DFT-r2SCAN gives LaPdAl2Ge in I4mm a formation energy of -0.88 eV/atom.
DFT-r2SCAN gives PmCuOS in P4/nmm a formation energy of -2.21 eV/atom.
DFT-r2SCAN gives La₂YGe₂ (lanthanum yttrium germanide) in P4/mbm a formation energy of -0.90 eV/atom.
r2SCAN+rVV10 gives Ag3Pt3Te8 in R-3m a formation energy of -0.19 eV/atom.
DFT-r2SCAN predicts that Fe₄NiIr₅ intermetallic in C2/m has a formation energy of -0.11 eV/atom.
r2SCAN+rVV10 predicts that Ag₂SBr₂ in C2/m has a formation energy of -0.29 eV/atom.
DFT-r2SCAN gives La2Pd3PtAl4 in P-4m2 a formation energy of -0.96 eV/atom.
DFT-r2SCAN gives URhAl intermetallic in P6̄2m a formation energy of -0.69 eV/atom.
DFT-r2SCAN predicts that Sc₂ZrP₂ (scandium zirconium phosphide) in P4/mbm has a formation energy of -1.33 eV/atom.
DFT-r2SCAN predicts that EuB₂S₄ in P2₁/c has a formation energy of -1.07 eV/atom.
r2SCAN+U predicts that Li₅CoF₈ (lithium cobalt fluoride) in Cmmm has a formation energy of -2.87 eV/atom.
DFT-r2SCAN gives Cs₂Ce₂O₅ (cesium cerium oxide) in C2/m a formation energy of -2.83 eV/atom.
DFT-r2SCAN gives ThNi in Pnma a formation energy of -0.39 eV/atom.
DFT-r2SCAN gives Ag₂ZnAl intermetallic in Cm a formation energy of -0.04 eV/atom.
DFT-r2SCAN predicts that ZrNbIr6 in P4/mmm has a formation energy of -0.75 eV/atom.
DFT-r2SCAN predicts that Na₂Au₃TlAs₂ (sodium gold thallium arsenide) in R3̄m has a formation energy of -0.34 eV/atom.